Within MACE-MPA-0 (machine-learned potential), a sheet of WMoTe4 (+2% uniaxial strain along a shortest lattice vector) is found to have an energy relative to the unstrained cell of 2.523 meV/atom and a uniaxial stress, positive in tension of 1.083 N/m. Within GFN1-xTB (tight binding), GaAl₅As₆ in Pmm2 ((001)-plane biaxial strain: -3%) is found to have an energy relative to the unstrained cell of 10.95 meV/atom and a mean in-plane stress, positive in tension of -2.787 GPa. Within PET-OMat-S (machine-learned potential), ScInGaN₃ in Imm2 ((001)-plane biaxial strain: +2.4%) is found to have an energy relative to the unstrained cell of 7.640 meV/atom and a mean in-plane stress, positive in tension of 3.534 GPa. PtPd₂NiSi₄ in Pm ((001)-plane biaxial strain: +1.5%) was studied in MACE-MPA-0 (machine-learned potential), where its energy relative to the unstrained cell equals 4.171 meV/atom and its mean in-plane stress, positive in tension equals 3.064 GPa. Within MACE-MPA-0 (machine-learned potential), SiO2 in Ima2 (+2.25% biaxial strain in the (100) plane) is found to have an energy relative to the unstrained cell of 1.767 meV/atom and a mean in-plane stress, positive in tension of 0.735 GPa. Zn₂NCl in R3m ((0001)-plane biaxial strain: +1%) was studied in PBE+D3, where its energy relative to the unstrained cell equals 1.994 meV/atom and its mean in-plane stress, positive in tension equals 1.872 GPa. Within DFT (PBEsol), zinc-blende ZnS in F-43m (+2% uniaxial strain along [111]) is found to have an energy relative to the unstrained cell of 2.714 meV/atom and a uniaxial stress, positive in tension of 2.416 GPa. Within DFT (PBE), LaYLu₂O₆ in Pm (uniaxially strained by -2% along [100]) is found to have an energy relative to the unstrained cell of 2.213 meV/atom and a uniaxial stress, positive in tension of -2.329 GPa.